The reaction Si2H6(g) → SiH3* + SiH3* (dissociative adsorption) at the two atoms of one dimer (bare Si and bare Si) on Br-terminated Si(001)-(2×1) except at the reaction site (periodic surface cell, 2.36 nm²) was studied in transition-state theory on HSE06-D3(BJ)//r²SCAN+rVV10 with a CCSD(T) cluster correction (remark: r2SCAN+rVV10 missed its lab check on barriers), where its log10 of the rate of crossing the barrier in s⁻¹ (from the gas at 1 Torr, per free site, 400 °C) equals -1.1, its log10 of the rate of crossing the barrier in s⁻¹ (from the gas at 1 Torr, per free site, 600 °C) equals -0.6, its log10 of the rate of crossing the barrier in s⁻¹ (from the gas at 1 Torr, per free site, 800 °C) equals -0.2, its log10 of the rate of crossing the barrier in s⁻¹ (from the gas at 1 Torr, per free site, 1000 °C) equals 0.1, its log10 of the rate constant of crossing the barrier in s⁻¹ (from the adsorbed state, 400 °C) equals 5.8 and its log10 of the rate constant of crossing the barrier in s⁻¹ (from the adsorbed state, 600 °C) equals 7.2.
The etch step (*O)Si(OH)3 + HCOOH(g) → *OH + Si(OCHO)(OH)3(g) (HCOOH breaking the last Si-O back bond; once the site has reacted with 1 H2O) on α-quartz SiO2(0001) with 9.7 geminal silanols per nm² (1.44 nm² cell) was studied in transition-state theory on RPBE//r²SCAN+rVV10 (remark: r2SCAN+rVV10 missed its lab check on barriers), where its log10 of the rate of crossing the barrier in s⁻¹ (from the gas at 1 Torr, per free site, 25 °C) equals -46.3, its log10 of the rate of crossing the barrier in s⁻¹ (from the gas at 1 Torr, per free site, 250 °C) equals -26.6, its log10 of the rate of crossing the barrier in s⁻¹ (from the gas at 1 Torr, per free site, 600 °C) equals -16.0, its log10 of the rate constant of crossing the barrier in s⁻¹ (from the adsorbed state, 25 °C) equals -41.0, its log10 of the rate constant of crossing the barrier in s⁻¹ (from the adsorbed state, 250 °C) equals -18.7 and its log10 of the rate constant of crossing the barrier in s⁻¹ (from the adsorbed state, 600 °C) equals -6.8.